crystal, system, theory, remark, stable charge with the Fermi level at the VBM of orthorhombic HfO2 [e], stable charge with the Fermi level at the CBM of orthorhombic HfO2 [e]
O vacancy near the interface of orthorhombic HfO2(100) on amorphous Al2O3, "d = 5.1 Å from interface 2 into a-Al2O3, local coordination 3 × Al", TASK, one site in one model; shallow levels aren't counted; a lower structure may be missing, 2, 0.00
interstitial hydrogen close to the interface of o-HfO2(100) with amorphous SiO2, "1.8 Å from interface 1 in a-SiO2, bonded to 1 O for q = +1 and to 1 Si for q = -1", DFT-r2SCAN, one site in one model; shallow levels aren't counted, 1, -1